Mn5FeSn2 (Amm2), under biaxial strain of +2.4% in the (010) plane by PET-OMat-S (machine-learned potential) -> strain-induced change in total energy 10.75 meV atom⁻¹, average in-plane stress (tensile positive) 4.883 GPa
Pt2STe, isolated sheet, uniaxial Δa/a_0 = +0.5%, with a the shortest lattice vector by PET-OMat-S (machine-learned potential) -> strain-induced change in total energy 0.179 meV atom⁻¹, 2D uniaxial stress σ (positive in tension) 0.329 N/m